Calculated properties

According to r²SCAN (VASP, free layers: 2, layers: 4, spin orbit: False), oxygen on a monolayer of Ir on Ir on Ru(0001) at -4.2% strain has an adsorption energy E_ads of O at 1/4 monolayer of -1.70 eV and a perpendicular O vibrational frequency at 1/4 ML of 597 1/cm.
According to HSE06 (CP2K, on a learned potential's structure), the C jump along Si(0)-Si(2+)-O in model B of the SiO2/Si(001) interface (entry 38, with Si-Si distance 2.33 Å and Si-O-Si angle 147°) has a migration energy barrier of 2.68 eV.
At the r²SCAN (CP2K, relaxed, arrangements: 3) level, Si hopping along Si⁰-Si³⁺-O at a Si(001)/SiO2 interface, model A (entry 1: Si-Si 2.39 Å, Si-O-Si 118°) at +3.2% strain shows an energy after the jump minus energy before of 1.56 eV.
According to r²SCAN (our DFT code, unrelaxed, k points: 4, spin orbit: False), the boron dopant replacing silicon at film site 1, next to 3 Hf and 3 Si atoms, in sample 4 of an amorphous Hf0.50Si0.50 contact to silicon has a ΔE_seg (bulk reference) of -0.85 eV and an electron barrier height shift of 0.055 eV.
According to DFT-HSE06, Si hopping along Si⁴⁺-S(for O)-Si⁴⁺ in amorphous SiO2, model A (across 9: Si-O-Si 128°) at -3.9% strain with charge +1 has an energy after the jump minus energy before of 0.380 eV.
According to HSE06+SOC, As for Ge in the film (site 1, with 1 Ti and 4 Ge as neighbours) at a contact of amorphous Ti0.33(Si,Ge)0.67 on Si0.5Ge0.5, sample 2 has a ΔE_seg (bulk reference) of -1.14 eV and an electron barrier height shift of -0.133 eV.
According to LDA (CP2K, on a learned potential's structure), a Σ17(410) grain boundary in Cu with its roomy atom taken out and S for its tight atom has a specific grain boundary resistance of 0.676 fΩ m².
According to r²SCAN (VASP, unrelaxed, k points: 4), P for Ge in the film (site 3, with 1 Ti and 3 Ge as neighbours) at a contact of amorphous Ti0.50(Si,Ge)0.50 on Si0.5Ge0.5, sample 11 has a ΔE_seg (bulk reference) of -0.87 eV and an electron barrier height shift of -0.110 eV.
According to RPA (VASP, k points: 12, layers: 4), oxygen adsorbed on Fe(110) strained by -1.3% has an adsorption energy E_ads of O at 1/4 monolayer of -3.11 eV.
According to DFT-r2SCAN, a Σ5(210) Cu grain boundary with C at interstitial site 2 and S at the loose substitutional site has a ΔE_seg per defect of -0.38 eV, an interfacial energy of the grain boundary of 0.16 J/m2, an excess volume per unit area of 2.06 Å and a specific grain boundary resistance of 0.865 fΩ m².
At the r²SCAN (our DFT code, on a learned potential's structure, mesh ang: 32) level, a Σ3(111) grain boundary in Mo with O for its roomy atom, in a 2-fold cell shows a ΔE_seg per defect of -2.08 eV and an interfacial energy of the grain boundary of 1.11 J/m2.
According to DFT-r2SCAN, the Mo Σ5(310) grain boundary with C at interstitial site 1 has a ΔE_seg per defect of -2.49 eV, an interfacial energy of the grain boundary of -0.7 J/m2, an excess volume per unit area of 0.434 Å and a specific grain boundary resistance of 1.695 fΩ m².
According to r²SCAN (our DFT code, on a learned potential's structure, grain ang: 20, mesh ang: 45, relaxed ang: 14), Mo Σ5(310) GB + V_Mo (tight site) has a ΔE_seg per defect of -3.10 eV and an interfacial energy of the grain boundary of 1.84 J/m2.
At the the mean of r²SCAN and BEEF-vdW level, atomic oxygen on the Al(111) surface following a 300 L O2 exposure at 600 K (remark: a bulk oxide is more stable) shows a ΔE_ads for the last O atoms to adsorb of -4.86 eV and an average adsorption energy per O atom of -4.87 eV.
At the HSE06+SOC level, As for Si in plane 2 (site 1, with 3 Ge and 1 Si as neighbours) at a contact of amorphous Ni0.50(Si,Ge)0.50 on Si0.5Ge0.5, sample 4 shows a ΔE_seg (bulk reference) of -1.27 eV and an electron barrier height shift of -0.322 eV.
At the the mean of r²SCAN and BEEF-vdW level, oxygen on Rh(111), after 100 L of O2 at 300 K shows a ΔE_ads for the last O atoms to adsorb of -1.39 eV and an average adsorption energy per O atom of -1.72 eV.